Computed values

formula	symmetry	case	functional	remark	surface energy [J/m²]	lab value
hexagonal SrGaAsO(10-10) surface	P6_3mc, no. 186	-	DFT-r2SCAN	-	0.66	-
Sr2HfS4	Pbam	(111) surface	r²SCAN+rVV10	-	0.63	-
monoclinic MnSc2Se2S2(20-1) surface	Cm, no. 8	-	DFT-r2SCAN	-	0.49	-
Ti5TaOs4	R-3m	(01-18) surface	DFT-r2SCAN	-	2.92	-
cubic Ti6PtIn(111) surface	Pm-3, no. 200	-	DFT-r2SCAN	-	1.93	-
rhombohedral MgNi3H6(13-41) surface	R-3m, no. 166	spin-unpolarized	DFT-r2SCAN	-	0.40	-
half-Heusler LiInSn(331) surface	-	-	DFT-r2SCAN	-	0.57	-
19H-silicon carbide(10-12) surface	-	-	DFT-r2SCAN	may be polar	3.51	SiC (phase not stated): mean surface energy = 2.8 J/m² (ceramic)
C40 tantalum disilicide(0001) surface	-	-	DFT-r2SCAN	-	2.51	-
cubic K2LiGaF6(111) surface	Fm-3m, no. 225	-	DFT-r2SCAN	may be polar	1.02	-
Ca2Si5N8	Cc	(001) surface	DFT-r2SCAN	may be polar	2.20	-
KGe3As3	Pnma	(001) surface	DFT-r2SCAN	-	0.27	-
orthorhombic V12FeGe3(010) surface	Pmmm, no. 47	-	DFT-r2SCAN	-	2.38	-
hexagonal CaPt2Si(10-11) surface	P6_222, no. 180	-	DFT-r2SCAN	-	1.30	-
orthorhombic Hf3Se(010) surface	Cmcm, no. 63	-	DFT-r2SCAN	-	1.38	-
tetragonal PrMnCoSi2(103) surface	I-4m2, no. 119	-	DFT-r2SCAN	-	1.42	-